Calculated properties

ωB97M-V//ωB97X-D3(BJ) run on the gas-phase dissociation OEt⁻ → HCHO + CH3⁻, parent molecule: ethoxyl radical (remark: not checked against measurements) finished: dissociation energy at 0 K = 2.10 eV
ωB97M-V//ωB97X-D3(BJ) run on gas-phase fragmentation of precursor ion TiCl(NH2)3⁺ to product ion TiCl(NH2)2⁺ and neutral NH2 (remark: not checked against measurements) finished: dissociation energy at 0 K = 2.09 eV
ωB97M-V//ωB97X-D3(BJ) run on gas-phase dissociation Sn(OEt)⁺ → Sn⁺ + OEt (remark: not checked against measurements; a structure keeps a stray imaginary mode) finished: dissociation energy at 0 K = 3.76 eV
ωB97M-V//ωB97X-D3(BJ) run on gas-phase dissociation SeMe(SiH3)⁺ → SeMe⁺ + SiH3 (remark: not checked against measurements) finished: dissociation energy at 0 K = 3.46 eV